Simulation summary

tetragonal MoMn2Ga in P4/mmm by SevenNet-0 (machine-learned potential) => elastic modulus C44 65.32 GPa, Poisson's ratio from the Hill-averaged bulk and shear moduli 0.337, speed of sound (longitudinal, polycrystalline) 4.885 km/s, aggregate shear-wave velocity VS 2.421 km/s, θD from elastic constants 337.5 K
tetragonal MnNiCu2 in I-4m2 by PET-OMat-S (machine-learned potential) => elastic modulus C44 90.61 GPa, Poisson's ratio from the Hill-averaged bulk and shear moduli 0.307, speed of sound (longitudinal, polycrystalline) 5.116 km/s, aggregate shear-wave velocity VS 2.700 km/s, θD from elastic constants 393.1 K
trigonal Co4Ni3Cu3 in P3m1 by PET-OMat-S (machine-learned potential) => elastic modulus C44 57.44 GPa, Poisson's ratio from the Hill-averaged bulk and shear moduli 0.317
tetragonal Mg3La4Sc in P4/mmm by PET-OMat-S (machine-learned potential) => elastic modulus C44 30.79 GPa, Poisson's ratio from the Hill-averaged bulk and shear moduli 0.290, speed of sound (longitudinal, polycrystalline) 3.483 km/s, aggregate shear-wave velocity VS 1.895 km/s, θD from elastic constants 199.3 K
tetragonal CaF2 in P42/mnm by HSE06 => elastic modulus C44 26.56 GPa, Poisson's ratio from the Hill-averaged bulk and shear moduli 0.335; vs lab value: CaF2 (Fm-3m): Poisson's ratio 0.28 (polycrystal, hot forged)
tetragonal Nb6WRh in I4/mmm by PET-OMAD-S (machine-learned potential) => elastic modulus C44 44.88 GPa, Poisson's ratio from the Hill-averaged bulk and shear moduli 0.364, speed of sound (longitudinal, polycrystalline) 4.889 km/s, aggregate shear-wave velocity VS 2.257 km/s, θD from elastic constants 295.6 K
CrCoPt2 in P4/mmm by PET-OMat-S (machine-learned potential) => elastic modulus C44 139.2 GPa, Poisson's ratio from the Hill-averaged bulk and shear moduli 0.237, speed of sound (longitudinal, polycrystalline) 4.566 km/s, aggregate shear-wave velocity VS 2.680 km/s, θD from elastic constants 369.4 K
hexagonal Sc6MoAs2 in P-62m by PET-OMAD-S (machine-learned potential) => elastic modulus C44 60.19 GPa, Poisson's ratio from the Hill-averaged bulk and shear moduli 0.282, speed of sound (longitudinal, polycrystalline) 5.320 km/s, aggregate shear-wave velocity VS 2.930 km/s, θD from elastic constants 359.1 K